Computed values

LAK on r2SCAN+rVV10 geometries predicts that 2H-MoSe₂ (space group P63/mmc) with Nb replacing 4.17% of the Mo atoms (6.7×10²⁰ cm⁻³) (bulk layered host at its undoped r2SCAN+rVV10 lattice constants, regularly spaced neutral dopants, without spin-orbit effects) (remark: not checked against measurements; the sampled k-points may miss some valleys) has a Fermi level below the valence band edge (undoped host with as many holes in jellium) of 0.293 eV. TASK on r2SCAN geometries gives Ge (Fd-3m) with Al on 0.781% of the Ge sites (3.4×10²⁰ cm⁻³) (periodic array of neutral dopants, at the undoped r2SCAN lattice, no spin-orbit coupling, conduction band edge taken at L) (remark: not checked against measurements) a Fermi level below the valence band edge (undoped host with as many holes in rigid bands) of 0.235 eV and a density of states at the Fermi level (undoped host with as many holes in rigid bands) of 2.3e+21 per eV per cm³. r²SCAN gives SiGe (F-43m) with Al on 3.12% of the Si sites (7.3×10²⁰ cm⁻³) (ordered alloy, periodic array of neutral dopants, at the undoped r2SCAN lattice, no spin-orbit coupling) (remark: not checked against measurements) a Fermi level below the valence band edge (undoped host with as many holes in jellium) of 0.295 eV. LAK on r2SCAN geometries gives Si-doped InAs (F-43m, 6.6×10²⁰ cm⁻³, 3.7% of As sites substituted) (periodically repeated neutral impurity, at the pure host's r2SCAN+rVV10 lattice constants, SOC not included) (remark: not checked against measurements) a Fermi level below the valence band edge (undoped host with as many holes in rigid bands) of 0.196 eV and a density of states at the Fermi level (undoped host with as many holes in rigid bands) of 5.2e+21 per eV per cm³. LAK on r2SCAN geometries gives SiGe (F-43m) with Al on 6.25% of the Ge sites (1.5×10²¹ cm⁻³) (ordered alloy, periodic array of neutral dopants, at the undoped r2SCAN lattice, no spin-orbit coupling) (remark: not checked against measurements) a Fermi level below the valence band edge (undoped host with as many holes in rigid bands) of 0.442 eV and a density of states at the Fermi level (undoped host with as many holes in rigid bands) of 5.6e+21 per eV per cm³. LAK on r2SCAN+rVV10 geometries gives 2H-MoS₂ (space group P63/mmc) with Ta replacing 4.17% of the Mo atoms (7.7×10²⁰ cm⁻³) (bulk layered host at its undoped r2SCAN+rVV10 lattice constants, regularly spaced neutral dopants, without spin-orbit effects) (remark: not checked against measurements) a Fermi level below the valence band edge of 0.354 eV and a Fermi level below the conduction band edge of 1.389 eV. LAK on r2SCAN+rVV10 geometries gives 2H-WSe₂ (space group P63/mmc) with As replacing 2.08% of the Se atoms (6.7×10²⁰ cm⁻³) (bulk layered host at its undoped r2SCAN+rVV10 lattice constants, regularly spaced neutral dopants, without spin-orbit effects) (remark: not checked against measurements; the sampled k-points may miss some valleys) a Fermi level below the valence band edge (undoped host with as many holes in jellium) of 0.302 eV. r²SCAN predicts that B-doped SiGe (F-43m, 2.2×10²⁰ cm⁻³, 0.926% of Ge sites substituted) (ordered alloy, neutral dopants in a periodic supercell, undoped r2SCAN lattice parameters, without SOC) (remark: not checked against measurements) has a Fermi level below the valence band edge (undoped host with as many holes in jellium) of 0.137 eV. r²SCAN gives Al-doped Si₃Ge (P-4m2, 0.694% of Si sites substituted, 2.5×10²⁰ cm⁻³) (ordered alloy, periodic array of neutral dopants, site beside 2 Si and 2 Ge, at the undoped r2SCAN lattice, site symmetry mm2, no spin-orbit coupling) (remark: not checked against measurements; another form is close in energy, and other methods may prefer it) a Fermi level below the valence band edge (undoped host with as many holes in rigid bands) of 0.147 eV and a density of states at the Fermi level (undoped host with as many holes in rigid bands) of 2.9e+21 per eV per cm³. LAK on r2SCAN geometries predicts that P6_3mc GaN with a substitutional Be_Ga concentration of 9.2×10²⁰ cm⁻³ (2.08% of Ga sites) (non-SOC calculation, ordered array of neutral impurities, host at its undoped r2SCAN lattice constants) (remark: not checked against measurements) has a Fermi level below the valence band edge (undoped host with as many holes in jellium) of 0.133 eV. TASK on r2SCAN+rVV10 geometries predicts that 2H-MoSe2 (P63/mmc) with V on 2% of the Mo sites (3.2×10²⁰ cm⁻³) (bulk layered crystal, periodic array of neutral dopants, at the undoped r2SCAN+rVV10 lattice, no spin-orbit coupling) (remark: not checked against measurements) has a Fermi level below the valence band edge of 0.158 eV and a Fermi level below the conduction band edge of 1.346 eV. TASK on r2SCAN geometries predicts that B-doped Si₃Ge (P-4m2, 1.56% of Ge sites substituted, 1.9×10²⁰ cm⁻³) (ordered alloy, neutral dopants in a periodic supercell, undoped r2SCAN lattice parameters, without SOC) (remark: not checked against measurements) has a Fermi level below the valence band edge of 0.137 eV and a Fermi level below the conduction band edge of 0.892 eV. LAK on r2SCAN+rVV10 geometries gives 2H-WS₂ (space group P63/mmc) with Nb replacing 4.17% of the W atoms (7.7×10²⁰ cm⁻³) (bulk layered host at its undoped r2SCAN+rVV10 lattice constants, regularly spaced neutral dopants, without spin-orbit effects) (remark: not checked against measurements) a Fermi level below the valence band edge (undoped host with as many holes in rigid bands) of 0.437 eV and a density of states at the Fermi level (undoped host with as many holes in rigid bands) of 3e+21 per eV per cm³. HSE06 on r2SCAN geometries predicts that 3C-SiC (F-43m) with Al on 1.56% of the Si sites (7.6×10²⁰ cm⁻³) (periodic array of neutral dopants, at the undoped r2SCAN lattice, no spin-orbit coupling) (remark: not checked against measurements) has a Fermi level below the valence band edge of 0.098 eV and a Fermi level below the conduction band edge of 2.261 eV. r²SCAN gives B-doped Si₃Ge (P-4m2, 0.694% of Si sites substituted, 2.5×10²⁰ cm⁻³) (ordered alloy, periodic array of neutral dopants, site beside 4 Si, at the undoped r2SCAN lattice, site symmetry -42m, no spin-orbit coupling) (remark: not checked against measurements; another form is close in energy, and other methods may prefer it) a Fermi level below the valence band edge (undoped host with as many holes in rigid bands) of 0.147 eV and a density of states at the Fermi level (undoped host with as many holes in rigid bands) of 2.9e+21 per eV per cm³. r²SCAN predicts that Al-doped Si₃Ge (P-4m2, 3.12% of Ge sites substituted, 3.8×10²⁰ cm⁻³) (ordered alloy, neutral dopants in a periodic supercell, undoped r2SCAN lattice parameters, without SOC) (remark: not checked against measurements) has a Fermi level below the valence band edge of 0.181 eV and a Fermi level below the conduction band edge of 0.702 eV. TASK on r2SCAN geometries gives P63mc GaN containing 1.2×10²¹ cm⁻³ of Zn_Ga substitutional defects (2.78% of Ga sites) (non-SOC calculation, ordered array of neutral impurities, host at its undoped r2SCAN lattice constants) (remark: not checked against measurements) a Fermi level below the valence band edge of 0.125 eV and a Fermi level below the conduction band edge of 3.022 eV. r²SCAN gives Mg-doped GaAs (F-43m, 6.9×10²⁰ cm⁻³, 3.12% of Ga sites substituted) (non-SOC calculation, ordered array of neutral impurities, host at its undoped r2SCAN lattice constants) (remark: not checked against measurements) a Fermi level below the valence band edge of 0.211 eV and a Fermi level below the conduction band edge of 1.156 eV. r²SCAN predicts that 4H-SiC (P63mc) with a substitutional B concentration of 3.0×10²¹/cm³ (6.25% of Si lattice sites) (neutral dopant in a periodic supercell, hexagonal site with 4 C neighbors, undoped r2SCAN lattice parameters, 3m site symmetry, without SOC) (remark: not checked against measurements; another form is close in energy, and other methods may prefer it; the Fermi level is uncertain) has a Fermi level below the valence band edge of 0.345 eV and a Fermi level below the conduction band edge of 2.871 eV. r²SCAN predicts that In-doped Si (Fd-3m, 2.3×10²⁰ cm⁻³, 0.463 at.% substitutional In) (non-SOC calculation, ordered array of neutral impurities, host at its undoped r2SCAN lattice constants) (remark: not checked against measurements) has a Fermi level below the valence band edge of 0.101 eV and a Fermi level below the conduction band edge of 0.812 eV. LAK on r2SCAN geometries predicts that GaAs (F-43m) with Be on 3.12% of the Ga sites (6.9×10²⁰ cm⁻³) (periodic array of neutral dopants, at the undoped r2SCAN lattice, no spin-orbit coupling) (remark: not checked against measurements) has a Fermi level below the valence band edge (undoped host with as many holes in jellium) of 0.221 eV. r²SCAN gives Al-doped Si₃Ge (P-4m2, 1.04% of Si sites substituted, 3.8×10²⁰ cm⁻³) (ordered alloy, periodic array of neutral dopants, site beside 2 Si and 2 Ge, at the undoped r2SCAN lattice, site symmetry mm2, no spin-orbit coupling) (remark: not checked against measurements; another form is close in energy, and other methods may prefer it) a Fermi level below the valence band edge (undoped host with as many holes in rigid bands) of 0.187 eV and a density of states at the Fermi level (undoped host with as many holes in rigid bands) of 3.4e+21 per eV per cm³. LAK on r2SCAN geometries gives Ge (Fd-3m) with Ga on 0.781% of the Ge sites (3.4×10²⁰ cm⁻³) (periodic array of neutral dopants, at the undoped r2SCAN lattice, no spin-orbit coupling, conduction band edge taken at L) (remark: not checked against measurements) a Fermi level below the valence band edge (undoped host with as many holes in jellium) of 0.208 eV. r²SCAN predicts that the 3C polytype of SiC (F-43m) with aluminum substituting for 3.12% of the silicon at a dopant density of 1.5×10²¹ cm⁻³ (non-SOC calculation, ordered array of neutral impurities, host at its undoped r2SCAN lattice constants) (remark: not checked against measurements) has a Fermi level below the valence band edge (undoped host with as many holes in jellium) of 0.158 eV.